formula  case  theory  remark  oxygen-17 quadrupolar coupling C_Q [MHz]
amorphous form of InGaZnO4  O atom (bonded to 1 In and 2 Zn; 3.45 Å from the defect) at an O vacancy (charge +2; the missing O was bonded to 1 In and 3 Zn; nearest metals Zn at 2.0 Å, Zn at 2.1 Å, In at 2.3 Å, Zn at 2.6 Å and In at 3.2 Å)  HSE06 on r2SCAN geometries  such values missed their lab check; a learned potential made the glass  -0.95